[DFT (LDA)] zinc blende BP (F4̄3m), chromium substituting for boron (CrB), on 1 of 27 sublattice sites: net magnetic moment of the simulation cell (spin only) = 1 μ_B, largest on-site spin moment = 1.230 μ_B
[DFT (LDA)] cubic HfCoNi₄ (F4̄3m): average DOS within approximately ±0.4 eV of the Fermi level = 1.397 states/eV per atom, spin polarization near the Fermi level = -49.29 %, largest on-site spin moment = 1.437 μ_B
[WC] monoclinic PdCo₃SiGe₃ (010) (Cm), film 5.4 angstroms in thickness: average DOS within approximately ±0.2 eV of the Fermi level = 0.636 states/eV per atom
[DFT-r2SCAN] trigonal ordered Sr₀.₅Ca₀.₅ZnSi (P3̄m1), neutral strontium vacancy defect (VSr), simulation box of 24 atoms: mean outward relaxation of the nearest neighbours around the defect = -0.016 Å, greatest distance moved by any host atom = 0.068 Å
[EAM (force field)] orthorhombic Ag₂Cu (110) (Fmmm), film 7.6 angstroms in thickness: surface energy = 1.15 J/m²
[DFT-PBEsol] orthorhombic V₃Ag₄ (Fmmm) (remark: doubtful: the cells may differ in a second way, such as a distortion that only some of them made, so their differences needn't come from the stated change): cell volume per atom = 15.2 A^3/atom
[DFT (LDA)] tetragonal Ca₃SnSe₄ (110) (P4/mmm), film 8.8 angstroms in thickness: VBM depth below vacuum = 4.10 eV
[r2SCAN+rVV10] K4NaAt5 (R-3m): conduction-band effective mass = 0.26 m_e
[DFT-r2SCAN] tetragonal AuSn₅P₄ (001) (I4/mmm), film 13.8 angstroms in thickness: nearest-neighbor distance averaged over all atoms = 2.671 Å, film thickness t from the outermost nuclear positions = 11.06 Å, shortest interatomic distance d_min = 2.636 Å
[HISS] hexagonal Y₂FeCo₃ (101̄0) (P6₃/mmc), film 13.2 angstroms in thickness (remark: doubtful: it includes the strain energy of another functional's geometry): surface energy = 0.67 J/m²
[r2SCAN+SOC] rhombohedral Sc₄Au₃Ge (R3̄m): average DOS within approximately ±0.2 eV of the Fermi level = 0.546 states/eV per atom
[DFT-HSE06] monoclinic Sc₈RuCu₂ (110) (C2/m), film 4.5 angstroms in thickness: average DOS within approximately ±0.2 eV of the Fermi level = 0.769 states/eV per atom